- low quartz SiO₂(0001) with 9.7 F per square nanometre plus 2.8 adsorbed HF per square nanometre, removal of one surface atom as SiF4(g), lateral cell area of 1.44 nm²: rev-vdW-DF2//r²SCAN+rVV10 (remark: not checked against measurements; a rebuilt layer, which a real surface needn't reach; an upper bound) removal energy (at the easiest site found, with any ligands taken from the surface) 2.48 eV